{"formula": "Pb₆AgZnLa₁₀", "sg": "P3̄1m, #162", "xc": "DFT-PBEsol", "remark": "doubtful: the cell and its end members may not have kept one structure", "energy of mixing ΔE_mix (reference states: La₅ZnPb₃ and La₅AgPb₃, both in space group P63/mcm) [meV/atom]": 0.972}